- Ba2HfTe4 (I4/mmm): PW91 (remark: doubtful) average DOS within approximately ±0.2 eV of the Fermi level 0.070 states/eV per atom
- NbZn3 (Pm-3m), on the lattice of MnZn3: DFT-PBEsol average DOS within approximately ±0.2 eV of the Fermi level 0.297 states/eV per atom, mean Fermi speed 6.108 10⁵ m/s, G_VRH 114.8 GPa, aggregate Young's modulus Y (VRH) 295.5 GPa, C11 338.2 GPa, C12 178.8 GPa
- TiPtNi2Si4 (Pm), at 15 GPa: DFT-PBE (remark: doubtful: the average over energy may be far from the value at the Fermi level itself, and can even change the other way) average DOS within approximately ±0.2 eV of the Fermi level 0.508 states/eV per atom
- CdGeCO (P3m1): PW91 average DOS within approximately ±0.2 eV of the Fermi level 0.629 states/eV per atom, mean Fermi speed 3.023 10⁵ m/s
- bismuth monoselenide (P63/mmc): PBE+rVV10L (remark: doubtful) average DOS within approximately ±0.2 eV of the Fermi level 0.561 states/eV per atom, mean Fermi speed 6.615 10⁵ m/s
- Fe2OS (P-6m2), pressure: 10 GPa: DFT-PBEsol average DOS within approximately ±0.2 eV of the Fermi level 1.058 states/eV per atom, mean Fermi speed 2.037 10⁵ m/s, spin polarisation of the electronic states near the Fermi level -64.98 %, max. atomic spin moment m_s 1.306 μ_B
- BiSbTe3 (Immm): TPSS average DOS within approximately ±0.2 eV of the Fermi level 0.640 states/eV per atom
- VNbSiN (R3m), at 1.5 GPa: SCAN average DOS within approximately ±0.2 eV of the Fermi level 0.910 states/eV per atom, mean Fermi speed 2.990 10⁵ m/s
- ordered Hf0.25Ti0.75Si (Pmmm): DFT-PBEsol (remark: doubtful: the k-mesh, or the interpolation on it, may be too coarse) average DOS within approximately ±0.2 eV of the Fermi level 0.557 states/eV per atom
- Sr2RuSnO6 (I4/m), +1.5% uniaxial strain along [110]: DFT-PBEsol average DOS within approximately ±0.2 eV of the Fermi level 0.481 states/eV per atom, spin polarisation of the electronic states near the Fermi level -99.52 %, max. atomic spin moment m_s 1.379 μ_B, E(ε) − E(0) 1.746 meV/atom, axial stress under uniaxial loading (tensile positive) 3.170 GPa
- Rh2NiCu2Al5 (C2/m), +1.6% [010] uniaxial strain: LAK average DOS within approximately ±0.2 eV of the Fermi level 0.291 states/eV per atom
- GeInSbSe4 (I-4m2): PW91 average DOS within approximately ±0.2 eV of the Fermi level 0.230 states/eV per atom
- NbMoCN (C2), -3% biaxial strain in the (001) plane: DFT-PBE average DOS within approximately ±0.2 eV of the Fermi level 0.170 states/eV per atom
- 1T-niobium diselenide, biaxial ε_∥ = -0.5%, (0001) plane: GFN1-xTB (tight binding) average DOS within approximately ±0.2 eV of the Fermi level 1.193 states/eV per atom, mean Fermi speed 2.123 10⁵ m/s, E(ε) − E(0) 0.138 meV/atom, ⟨σ_∥⟩ (tension positive) -0.482 GPa
- TiWCu3Ni3 (Pmm2): rSCAN average DOS within approximately ±0.2 eV of the Fermi level 0.803 states/eV per atom
- V2SiC (P4/mmm): DFT (LDA) average DOS within approximately ±0.2 eV of the Fermi level 0.761 states/eV per atom, mean Fermi speed 3.521 10⁵ m/s
- Ca6BiSiN2 (Fm-3m): DFT (r2SCAN) average DOS within approximately ±0.2 eV of the Fermi level 0.489 states/eV per atom, G_VRH 47.06 GPa, aggregate Young's modulus Y (VRH) 112.3 GPa, C11 122.1 GPa, C12 30.37 GPa, C44 47.88 GPa
- barium disilicide (P6/mmm), pressure: 1.5 GPa: DFT-PBEsol average DOS within approximately ±0.2 eV of the Fermi level 0.556 states/eV per atom
- ordered Sn0.5Ge0.5 (R-3m), (0001) biaxial strain, ε_∥ = +3%, ε_⊥ = 0: DFT (LDA) average DOS within approximately ±0.2 eV of the Fermi level 0.155 states/eV per atom, mean Fermi speed 4.976 10⁵ m/s, E(ε) − E(0) 18.14 meV/atom, ⟨σ_∥⟩ (tension positive) 3.248 GPa
- In4N3As (Amm2), (010) biaxial strain, ε_∥ = +2%, ε_⊥ = 0: DFT (LDA) average DOS within approximately ±0.2 eV of the Fermi level 0.118 states/eV per atom, E(ε) − E(0) 10.18 meV/atom, ⟨σ_∥⟩ (tension positive) 4.334 GPa
- GeHf2C2Sn (Imm2): DFT-PBE average DOS within approximately ±0.2 eV of the Fermi level 0.258 states/eV per atom
- B2 AgZn: DFT (r2SCAN) average DOS within approximately ±0.2 eV of the Fermi level 0.235 states/eV per atom, mean Fermi speed 15.24 10⁵ m/s
- TiS (P63/mmc), +3% uniaxial strain along [11-20], other dimensions held: vdW-DF-C09 average DOS within approximately ±0.2 eV of the Fermi level 0.586 states/eV per atom, E(ε) − E(0) 8.278 meV/atom, axial stress under uniaxial loading (tensile positive) 5.935 GPa
- Ta3NbCN3 (Cm), pressure: 6 GPa: DFT (r2SCAN) average DOS within approximately ±0.2 eV of the Fermi level 0.269 states/eV per atom
- vanadium disulfide (Pnnm): DFT-PBEsol average DOS within approximately ±0.2 eV of the Fermi level 0.534 states/eV per atom, spin polarisation of the electronic states near the Fermi level 41.09 %, max. atomic spin moment m_s 0.822 μ_B, E − E(P42/mnm) -44.77 meV/atom
- hcp palladium (P63/mmc), biaxial ε_∥ = -2%, (10-10) plane: rev-vdW-DF2 average DOS within approximately ±0.2 eV of the Fermi level 2.377 states/eV per atom, E(ε) − E(0) 8.355 meV/atom, ⟨σ_∥⟩ (tension positive) -4.362 GPa
- Ca2CoO2Cl2 (I4/mmm): DFT (r2SCAN) average DOS within approximately ±0.2 eV of the Fermi level 0.098 states/eV per atom, spin polarisation of the electronic states near the Fermi level -35.50 %, max. atomic spin moment m_s 2.345 μ_B
- IrPt2NiAl4 (Pmm2): DFT (LDA) average DOS within approximately ±0.2 eV of the Fermi level 0.331 states/eV per atom
- Ti3VSi4 (Pm): DFT (r2SCAN) average DOS within approximately ±0.2 eV of the Fermi level 0.493 states/eV per atom
- CoPt2Ni2Si4 (P3m1): DFT-PBEsol average DOS within approximately ±0.2 eV of the Fermi level 0.480 states/eV per atom
- Ti3Hf2C2N3 (I4/mmm), biaxial ε_∥ = +2.4%, (001) plane: LAK average DOS within approximately ±0.2 eV of the Fermi level 0.361 states/eV per atom, E(ε) − E(0) 20.42 meV/atom, ⟨σ_∥⟩ (tension positive) 12.28 GPa
- AgAl (P3m1): optB86b-vdW average DOS within approximately ±0.2 eV of the Fermi level 0.288 states/eV per atom